First-principles data

With r2SCAN+U, we obtain for monoclinic Ca₂MnO₃ (calcium manganese oxide) [C2/m] a calculated minimum direct energy gap of 3.58 eV.
Calculations on AlSeCl7 [R3m] with r2SCAN+D4 yield a calculated band gap of 2.9 eV.
Calculations on AlB4O6N [P63mc] with DFT (r2SCAN) yield a density of 3.32 g/cc, a formation energy with respect to competing phases of -44 meV/atom and an E_coh per atom of 6.75 eV per atom.
Calculations on (C3H3N3)2(I2) [C2/m] with r2SCAN+D4 yield an E_form of 0.1 eV per atom.